Sn5Si7 (tin silicide) (Pmm2, #25), neutral Vac(Si) (site 3 of 7), 24-site supercell, μ_Sn at the Sn-rich limit by rev-vdW-DF2 (remark: doubtful: it includes the strain energy of another functional's geometry) -> formation enthalpy 2.13 eV
lanthanum polonide (Fm-3m, #225), neutral Po(i), 32-site supercell, μ_Po at the Po-rich limit by BEEF-vdW (remark: doubtful: it includes the strain energy of another functional's geometry) -> formation enthalpy 1.46 eV
Zr3InB (zirconium indium boride) (Pm-3m, #221), neutral Vac(B), relative to the pure elements, supercell of 35 atoms by PET-OMat-S (machine-learned potential) -> formation enthalpy 1.61 eV
TaTi7Si7Ge (Pm), neutral Si vacancy (site 3 of 7), 32-atom cell, from the pure elements by PET-OMat-S (machine-learned potential) -> formation enthalpy 1.74 eV
Sc3RhZn8 (Cm), neutral Sc vacancy (next to 1 Rh, 3 Sc and 12 Zn), 36-atom cell, from the pure elements by r²SCAN -> formation enthalpy 2.18 eV
Ba2MgAl2As4 (barium magnesium aluminum arsenide) (C2/m, #12), neutral Vac(As) (3-fold site), relative to the pure elements, supercell of 36 atoms by PBEsol+D3(BJ) (remark: doubtful: it includes the strain energy of another functional's geometry) -> formation enthalpy 3.23 eV
Fe3GaGe2 (iron gallium germanide) (P6/mmm, #191), neutral Vac(Ge), relative to the pure elements, supercell of 36 atoms by MACE-MPA-0 (machine-learned potential) -> formation enthalpy 2.37 eV
Zr6C5O (C2/m), neutral Zr vacancy (site 1 of 2), 36-atom cell, from the pure elements by PET-MAD-S 1.6 (machine-learned potential) -> formation enthalpy 6.94 eV
Na2GeHfSe4 (P2/m, #10), neutral Ge(Hf), relative to the pure elements, supercell of 32 atoms by HSE (remark: doubtful: it includes the strain energy of another functional's geometry) -> formation enthalpy 4.71 eV
Mg2Pt6B (P4/mmm), neutral O interstitial, 36-atom cell, from the pure elements by GGA-PBEsol -> formation enthalpy -0.14 eV
Zr3V2C5 (zirconium vanadium carbide) (C2/m, #12), neutral Va(Zr) (site 2 of 2), relative to the pure elements, supercell of 30 atoms by r²SCAN -> formation enthalpy 6.70 eV
FePd9Sn2 (P4/mmm), neutral H interstitial, 24-atom cell, from the pure elements by MACE-MPA-0 (machine-learned potential) -> formation enthalpy -0.22 eV
MgAg2TeSe4 (Imma, #74), neutral Vac(Mg), relative to the pure elements, supercell of 32 atoms by GGA-PBEsol -> formation enthalpy 2.86 eV
intermetallic MgZrPdAg (F-43m, #216), neutral Ag(Zr), relative to the pure elements, supercell of 32 atoms by rev-vdW-DF2 (remark: doubtful: it includes the strain energy of another functional's geometry) -> formation enthalpy 0.82 eV
YCuF6 (R-3), neutral F vacancy, 32-atom cell, from the pure elements by r²SCAN -> formation enthalpy 2.36 eV
Sc4Cu2ZnAl (R-3m), neutral Zn vacancy, 32-atom cell, from the pure elements by optB88-vdW (remark: doubtful: it includes the strain energy of another functional's geometry) -> formation enthalpy 1.43 eV
pentacopper silicide (Cm, #8), neutral Si(Cu) (site 3 of 5), 36-site supercell, μ_Cu at the Cu-rich limit by r2SCAN+D3(BJ) -> formation enthalpy 0.41 eV
intermetallic Ba2Sr2Pd (P4/mmm, #123), neutral N(i), relative to the pure elements, supercell of 30 atoms by r2SCAN+SOC (remark: doubtful: it includes the strain energy of another functional's geometry) -> formation enthalpy -1.45 eV
Ti2Ni2Cu2InAl (P-4m2, #115), neutral Vac(Ti) (14-fold site), relative to the pure elements, supercell of 32 atoms by GGA-PBEsol -> formation enthalpy 2.27 eV
Sc2InAl3N6 (scandium indium aluminum nitride) (P-3m1, #164), neutral N(i), relative to the pure elements, supercell of 48 atoms by HSE (remark: doubtful: it includes the strain energy of another functional's geometry) -> formation enthalpy 4.67 eV
intermetallic WPtAl (I-4m2, #119), neutral Vac(W) (next to 6 Al, 4 Pt and 2 W), relative to the pure elements, supercell of 24 atoms by r²SCAN -> formation enthalpy 1.19 eV
ScInAlN3 (scandium indium aluminum nitride) (C2/c, #15), neutral Vac(N) (site 1 of 2), relative to the pure elements, supercell of 36 atoms by PET-MAD-S 1.6 (machine-learned potential) -> formation enthalpy 2.63 eV
Rh6PtGa (C2/m), neutral Ga-on-Pt antisite, 32-atom cell, from the pure elements by HSE (remark: doubtful: it includes the strain energy of another functional's geometry) -> formation enthalpy -1.92 eV
rubidium hexatitanate (C2/m, #12), neutral Vac(Ti) (site 1 of 3), relative to the pure elements, supercell of 42 atoms by GGA-PBEsol -> formation enthalpy 12.93 eV
La3SO3 (R-3, #148), neutral Cu(i), relative to the pure elements, supercell of 28 atoms by GGA-PBEsol -> formation enthalpy 0.85 eV
intermetallic La2Zn7Ga (P-4m2, #115), neutral Vac(Zn) (site 5 of 5), relative to the pure elements, supercell of 30 atoms by GGA-PBEsol -> formation enthalpy 1.28 eV
Cd5HgS3Se3 (Cm, #8), neutral Vac(Se) (site 3 of 3), relative to the pure elements, supercell of 36 atoms by HSE -> formation enthalpy 3.10 eV
intermetallic Ru2RhAl3 (P4/mmm, #123), neutral Vac(Ru), relative to the pure elements, supercell of 24 atoms by r2SCAN+SOC -> formation enthalpy 1.50 eV
intermetallic Pt5AgZn6 (Cmmm, #65), neutral Vac(Pt) (site 3 of 3), relative to the pure elements, supercell of 36 atoms by rev-vdW-DF2 (remark: doubtful: it includes the strain energy of another functional's geometry) -> formation enthalpy 1.28 eV
Pt6AuSn (P4/mmm), neutral Au-on-Sn antisite, 32-atom cell, from the pure elements by HSE (remark: doubtful: it includes the strain energy of another functional's geometry) -> formation enthalpy 2.10 eV
intermetallic Hf5Cu3 (P4/mmm, #123), neutral Hf(Cu) (13-fold site), 32-site supercell, μ_Hf at the Hf-rich limit by MACE-MPA-0 (machine-learned potential) -> formation enthalpy 0.91 eV
intermetallic NbCo3Ni3Al (Amm2, #38), neutral Vac(Co) (site 2 of 2), relative to the pure elements, supercell of 32 atoms by MACE-MPA-0 (machine-learned potential) -> formation enthalpy 1.39 eV